When the (N_{O}–Hf_{Si}) defect complex in α-quartz silicon(IV) oxide (space group P3₂21) (charge +2, spin 1/2, about C1 symmetry, nucleus: Si with 3 O at 1.58 to 1.70 Å and 1 N at 1.80 Å, 1.8 Å from the atom with the most spin) is calculated with HSE06 (remark: the isotropic part lacks core polarization), the ²⁹Si isotropic hyperfine coupling constant is 15.5 MHz and the A_dip(²⁹Si) (A∥ = A_iso + 2A_dip) is -1.61 MHz.
When one Ne atom in amorphous phase of Al₃O₃N (diffusion bottleneck in a single cell, its center 1.84 Å from the closest atom of the guest-free glass, closest contact d(Ne–Al) = 2.04 Å) is calculated with transition-state theory on r²SCAN+rVV10 (remark: not checked against measurements; a learned potential made the glass; bonds of the glass change; what the saddle joins is unconfirmed; the barrier is only a lower bound for its path; uncertain by an order of magnitude or more; a real film may be far more permeable), the log10 permeability coefficient (mol m⁻¹ s⁻¹ Pa⁻¹) for that cell at 25 °C, dilute gas is -64.4, the log10 permeability coefficient (mol m⁻¹ s⁻¹ Pa⁻¹) for that cell at 200 °C, dilute gas is -45.8 and the log10 permeability coefficient (mol m⁻¹ s⁻¹ Pa⁻¹) for that cell at 400 °C, dilute gas is -36.4.